Computed values

Within HSE06 hybrid DFT, a regular Si-O bond near the interface of amorphous Al2O3 on amorphous SiO2 (0.4 Å into the amorphous Al2O3 from interface 1, total charge 0, reaction: Si-O + HF → Si-F + H-O) (remark: one path at one site in one model; an end point may not be fully relaxed; the path dips below its start; not checked against measurements) is found to have an initial-state energy relative to the isolated neutral site and gas-phase HF of -0.20 eV.